Calculations on AlNO4 (space group P2_1) with PBEsol yield a shear modulus (Hill average) of 23.10 GPa, a Young's modulus (Hill average) of 59.81 GPa, an energy relative to the P3121 structure of 4.20 meV/atom, a Poisson's ratio (Hill average) of 0.294 and a longitudinal speed of sound in a polycrystal of 5.503 km/s. With rigid-ion Morse (force field), we obtain for Sn2GeSiO8 (space group Cmmm) a shear modulus (Hill average) of 130.4 GPa, a Young's modulus (Hill average) of 333.9 GPa, a Poisson's ratio (Hill average) of 0.281, a longitudinal speed of sound in a polycrystal of 8.284 km/s, a transverse speed of sound in a polycrystal of 4.575 km/s and an elastic Debye temperature of 696.4 K. With PET-OMat-S (machine-learned potential), we obtain for HfV (space group P-6m2) a shear modulus (Hill average) of 7.85 GPa, a Young's modulus (Hill average) of 23.00 GPa, an elastic constant C11 of 114.3 GPa, an elastic constant C12 of 113.2 GPa, an elastic constant C13 of 92.17 GPa and an elastic constant C33 of 182.5 GPa. With PET-OMAD-S (machine-learned potential), we obtain for ZrTiGe2 (space group P-6m2) a shear modulus (Hill average) of 59.61 GPa, a Young's modulus (Hill average) of 153.2 GPa, an elastic constant C11 of 171.4 GPa, an elastic constant C12 of 92.19 GPa, an elastic constant C13 of 90.15 GPa and an elastic constant C33 of 180.9 GPa. With PET-OMAD-S (machine-learned potential), we obtain for La2NiZnSe6 (space group R-3) a shear modulus (Hill average) of 18.11 GPa, a Young's modulus (Hill average) of 49.84 GPa, an elastic constant C11 of 108.6 GPa, an elastic constant C12 of 64.48 GPa, an elastic constant C13 of 52.02 GPa and an elastic constant C33 of 72.46 GPa. With PET-MAD-S 1.6 (machine-learned potential), we obtain for In2AlPAs2 (space group I-4m2) a shear modulus (Hill average) of 31.09 GPa, a Young's modulus (Hill average) of 80.24 GPa, an elastic constant C11 of 111.7 GPa, an elastic constant C12 of 29.08 GPa, an elastic constant C13 of 50.70 GPa and an elastic constant C33 of 90.50 GPa. With PBE, we obtain for Y2InN3 (space group P-3m1) a shear modulus (Hill average) of 86.55 GPa, a Young's modulus (Hill average) of 219.4 GPa, an elastic constant C11 of 304.5 GPa, an elastic constant C12 of 96.12 GPa and an elastic constant C13 of 80.20 GPa. With MEAM (force field), we obtain for MnFeCoNi5 (space group Pmm2) a shear modulus (Hill average) of 81.08 GPa, a Young's modulus (Hill average) of 212.3 GPa, a Poisson's ratio (Hill average) of 0.309, a longitudinal speed of sound in a polycrystal of 5.869 km/s, a transverse speed of sound in a polycrystal of 3.083 km/s and an elastic Debye temperature of 457.8 K.